With RPBE, we obtain for Sn substituting for Ti in a sheet of TiCl3 (12.5% Sn) a total spin magnetic moment of the cell of 6 Bohr magnetons and a highest spin moment of any atom of 0.753 Bohr magnetons.

Calculations on lutetium chloride (space group C2/m) with r2SCAN (remark: doubtful: it includes the strain energy of another functional's geometry) yield a formation energy of -2.57 eV per atom. Experimentally, LuCl3 (C2/m) has a formation enthalpy of -925.9 kJ/mol.

Calculations on the (110) surface of rock-salt ZrN (space group Fm-3m) (14.5 Å film) with PBEsol yield an E_vac − EF of 2.86 eV. In the lab, ZrN (Fm-3m) shows a work function of 3.9 eV.

Calculations on a 2D slab of Hf2 S6 Ti1 (space group C2/m) (1 layer thick) with r2SCAN+D3(BJ) yield an ionization potential (IP) of 6.50 eV.

With PBEsol, we obtain for palladium tetrafluoride (space group I41md) a computed bandgap energy of 0.81 eV.

Calculations on the (100) surface of RuPdGeSi (space group P21) (14.4 Å film) with PBEsol yield an electronic DOS in a window of about ±0.2 eV centered on the Fermi energy of 0.315 states/eV per atom.

Calculations on the (10-10) surface of TiPdGe (space group P-62m) (15.4 Å film) with PBEsol yield an E_vac − EF of 4.33 eV.

With PBE, we obtain for a neutral Zn-site vacancy (site 2 of 3) in ordered Mg0.4Zn0.6O (space group R3m) (30-atom cell, μi = μi(pure element)) an E_form of 5.35 eV.